monoclinic RbTaSBr₄ [C2] / r2SCAN+rVV10 / formation energy from the elements -1.34 eV atom⁻¹
Rh3Bi12Cl2 [Fddd] / r2SCAN+rVV10 / formation energy from the elements -0.33 eV atom⁻¹
monoclinic Nb₅C₂ [C2/c] / r2SCAN / C_abs/V of a small sphere in water (400–700 nm) 12 μm²/μm³ / C_abs/V of a small sphere in water (700–1350 nm) 4.3 μm²/μm³
ScZrAs2 [R-3m] / r2SCAN / ρ × λ (worst axis) 15.7 ×10⁻¹⁶ Ω m²